Computed values

crystal	system	theory	remark	ΔG of the product complex vs. separated reactants (25 °C) [kJ/mol]
the aqueous cleavage of the Si-C bond of SiF3-CH3 (a cluster model of a low-k organosilicate) by HF	6 further explicit waters, etchant at 1 mol/L, associative path	PBE0-D3(BJ)/SMD//B3LYP-D4	this method missed its lab check	-68.9